| crystal | symmetry | system | theory | remark | result |
|---|---|---|---|---|---|
| CaGeBr4 | C2/m, No. 12 | - | r2SCAN | doubtful: it includes the strain energy of another functional's geometry | ΔH_f -1.55 eV per atom |
| Cs5AgCl4 | I4/mmm | +1.6% uniaxial strain along [001] | r2SCAN | - | strain energy 0.918 meV atom⁻¹; tension-positive uniaxial stress 0.396 GPa |